First-principles data

C$_2$H$_4$ adsorbed on GaN(0001) with NH$_2$ on 3/4 of the top Ga atoms and NH$_3$ on the remaining 1/4, molecularly adsorbed at 0.95 per nm²
functional: r2SCAN+rVV10
remark: the slab has an unscreened polarization field
nearest nonbonded approach of adsorbate C to surface H: 2.77 angstrom
largest-magnitude change in C-H bond length on adsorption (signed): 0.002 angstrom
largest change in C-C bond length on adsorption: 0.001 angstrom

SiMe3Cl adsorbed on hydroxylated α-Al2O3(0001), with 5.1 terminal OH and 5.1 bridging OH per nm², molecularly adsorbed at 0.73 per nm²
functional: r2SCAN+rVV10
remark: at best metastable, as a reacted form is lower in r2SCAN+rVV10
nearest nonbonded approach of adsorbate C to surface H: 2.27 angstrom
largest-magnitude change in Si-Cl bond length on adsorption (signed): 0.013 angstrom